DFT results

compound & symmetry & case & theory & result \\
\hline
NaLuS$_2$ (sodium lutetium sulfide) & R$\bar{3}$m & [1$\bar{1}$00], [11$\bar{2}$0] shear strain component = +1.2% & DFT-PBE & frequency of the lowest Γ-point optical mode (negative values denote imaginary frequencies) 111.3 1/cm \\
Pt-Ni-Cu compound PtNiCu$_2$ & C2/m & at a pressure of 3 GPa & EAM (force field) & V/N 11.5 A^3/atom \\
ordered Si$_{1.5}$Ge$_{0.5}$C & Imm2 & biaxially strained by -2% in the (001) plane & DFT-PBE & average DOS within approximately ±0.2 eV of the Fermi level 0.133 states/eV per atom; mean in-plane stress σ$_∥$ (positive = tensile) -4.342 GPa \\
In3P2As & I-4m2 & - & PET-OMat-S (machine-learned potential) & formation enthalpy -0.23 eV per atom \\